Computed values

crystal, symmetry, theory, result
RbCsGeF4Br2, "I-4m2, no. 119", DFT (PBEsol), "polycrystalline shear modulus in the Voigt-Reuss-Hill approximation 4.17 GPa; VRH Young's modulus 11.37 GPa; highest Γ-point phonon frequency of the simulation cell 552.1 cm⁻¹; E_mix (ref. Rb2GeF4Br2 and Cs2GeF4Br2, both I4/mmm) 4.039 meV atom⁻¹; VRH Poisson's ratio 0.363; longitudinal sound velocity vl (polycrystalline) 2.309 km s⁻¹"
SnBaF4, "Amm2, no. 38", DFT (r2SCAN), atomic volume 19.1 Å3/atom